- CaGe(BO3)2 [R-3]: r²SCAN formation energy from the elements -2.6 eV/atom
- La₅Ge₃N₉ [Aea2, No. 41]: r²SCAN formation energy from the elements -1.1 eV/atom
- Ba2Ni3Ge2 [Pmma]: r²SCAN formation energy from the elements -0.4 eV/atom
- SnSi₂As₄ [P4̄2m, No. 111]: r²SCAN formation energy from the elements 0.0 eV/atom
- RhNi₄GdH₇ [F4̄3m, No. 216]: r²SCAN formation energy from the elements -0.3 eV/atom
- Cs3PrAc2O6 [C2/m]: r²SCAN formation energy from the elements -2.7 eV/atom
- AlMnMg₃₀O₃₂ [P4/mmm, No. 123]: r2SCAN+U formation energy from the elements -3.0 eV/atom
- Ga₃AuSr₄ [Pmm2, No. 25]: r²SCAN formation energy from the elements -0.5 eV/atom
- Ga₃AgCa₃ [C2/m, No. 12]: r²SCAN formation energy from the elements -0.5 eV/atom
- InNaGeTe₄ [I4̄, No. 82]: r2SCAN+rVV10 formation energy from the elements -0.4 eV/atom
- Ba11(CN2)2N6 [P42/mnm]: r²SCAN formation energy from the elements -0.7 eV/atom
- C₁₂H₇FeNO₃S₃ [P2₁, No. 4]: r2SCAN+rVV10 formation energy from the elements -0.2 eV/atom
- NaGaNpO5 [C2/c]: r²SCAN formation energy from the elements -2.5 eV/atom
- ScPd₃O₆ [Cmmm, No. 65]: r²SCAN formation energy from the elements -1.3 eV/atom
- TlPuI4 [C2/m]: r2SCAN+rVV10 formation energy from the elements -1.2 eV/atom
- ReFe₃Sr₄O₁₂ [Im3̄m, No. 229]: r2SCAN+U formation energy from the elements -2.4 eV/atom